First-principles data

1. bare monoclinic ZrO2(-111), ligand transfer O* + CF4 → O-CF3* + F*, which hands F to a top Zr atom (originally bonded to 6 O), 1.33 nm² cell: transition-state theory on HSE06-D3(BJ)//r2SCAN+rVV10 (remark: not checked against measurements) log10 of the gas-surface reaction rate per open site in s⁻¹ at 1 Torr and 150 °C, gas phase as the initial state -22.7, log10 of the gas-surface reaction rate per open site in s⁻¹ at 1 Torr and 250 °C, gas phase as the initial state -17.9, log10 of the gas-surface reaction rate per open site in s⁻¹ at 1 Torr and 350 °C, gas phase as the initial state -14.6, common logarithm of the elementary-step rate constant in s⁻¹ at 150 °C, referenced to the adsorbed state -15.0, common logarithm of the elementary-step rate constant in s⁻¹ at 250 °C, referenced to the adsorbed state -9.8, common logarithm of the elementary-step rate constant in s⁻¹ at 350 °C, referenced to the adsorbed state -6.3
2. hydroxylated α-Al2O3(0001) surface with 15.3 bridging OH groups per nm², C atom (in a molecule with no bond to the surface; bonded to 3 H and Si; one of 2 alike) of intact adsorbed SiMe2(NMe2)2, surface coverage 0.73 nm⁻²: r2SCAN ΔSCF on r2SCAN+rVV10 geometries (remark: its lab check passed, but had no case like this) C 1s binding energy (referenced to the vacuum level of the adsorbate-free surface, calibrated to one measured line) 288.93 eV
3. bare Pt(111), ordered monolayer of the alcohol C10H5F17O (R-OH → RO* + ½ H2, R = 1H,1H,2H,2H-perfluorodecyl), 3.75 molecules per nm², 1 per cell: BEEF-vdW on rev-vdW-DF2 geometries (remark: this kind of calculation missed its lab check; such changes were mostly too negative) coating-induced work function change 0.47 eV
4. Se2W in #194, 2H polytype, [0001] uniaxial tension, all other stress components zero: optB88-vdW true stress at 5% tensile strain 1.26 GPa, true stress at 7.5% tensile strain 1.49 GPa, true stress at 8.8% tensile strain 1.55 GPa, true stress at 10% tensile strain 1.59 GPa